Computed values

the (101̄1) ilmenite-type magnesium metagermanate surface (8.2 Å slab) was studied in SCAN (remark: doubtful: it includes the strain energy of another functional's geometry), where its surface energy equals 1.9 J/m².
NiCuTe (F4̄3m) was studied in PBEsol, where its elastic constant C44 equals 28.31 GPa, its Poisson's ratio (Hill average) equals 0.411, its longitudinal speed of sound in a polycrystal equals 4.180 km/s, its transverse speed of sound in a polycrystal equals 1.626 km/s and its elastic Debye temperature equals 217.2 K.
the (101) Hf₈Al surface (I4/mmm) (7.8 Å slab) was studied in r²SCAN, where its surface energy equals 2.2 J/m².
A Cu atom occupying a Mn lattice site (site 2 of 2) in MnSb₂Te₄ (manganese antimony telluride) (P1̄) (substitution level 1/4) was studied in HSE06 (remark: not the ground state), where its calculated widest gap near the Fermi level equals 0.481 eV, its calculated gap between filled and empty levels equals 0.000 eV, its net spin moment of the cell equals 14 μB and its largest spin moment on one atom equals 4.377 μB.
the (010) Cu₂SiTe₃ surface (Fdd2) (6.2 Å slab) was studied in PET-OMat-S+D3(BJ) (machine-learned potential), where its surface energy equals 0.5 J/m².
the (110) CoPtNi₂ surface (P4mm) (3.7 Å slab) was studied in EAM (force field), where its surface energy equals 2.3 J/m².
the (112̄0) NiAg₂Al₅ surface (R3m) (7.1 Å slab) was studied in r²SCAN (remark: doubtful: the cells may differ in a second way, such as a distortion that only some of them made, so their differences needn't come from the stated change), where its work function equals 4.2 eV.
Within r²SCAN+rVV10, Bi substituting for Ni in wolframite-type NiMoO4 (P2/c) (1 in 4) (remark: not the ground state) is found to have a net spin moment of the cell of 5 μB and a largest spin moment on one atom of 1.620 μB.